## the reaction Ru(EtCp)(dmpd)* → Ru(cyclo[C(CHCH3)CHCHCHCH])(dmpd)* + H* on Ru(10-11), dmpd: 2,4-dimethylpentadienyl
rev-vdW-DF2 results
C-H distance in the transition state (breaking bond): 1.47 Å
magnitude of the transition state's imaginary frequency (rigid slab): 761 cm-1
net Bader charge on the adsorbate in the transition state: -0.31 e
zero-point correction to the forward barrier: -0.14 eV

## reaction CH2CH(CH)O* + O* → CHCH(CH)O* + OH* on the Ir(211) surface
rev-vdW-DF2 results
C-H distance in the transition state (breaking bond): 1.44 Å
H-O distance in the transition state (forming bond): 1.23 Å
magnitude of the transition state's imaginary frequency (rigid slab): 1616 cm-1
net Bader charge on the adsorbate in the transition state: -1.32 e
zero-point correction to the forward barrier: -0.17 eV